DFT results

Task: estimate the r2SCAN on HSE06 geometries result for the S(Si)-O(i) complex in c-Si (charge +1, spin 1/2, about C1 symmetry, nucleus: Si with 4 Si at 2.35 to 2.36 Å, 5.75 Å from the atom with the most spin) (remark: the isotropic part lacks core polarization).
Answer: isotropic ²⁹Si hyperfine coupling a -27.8 MHz and axial ²⁹Si hyperfine coupling b (A∥ = a + 2b) -1.90 MHz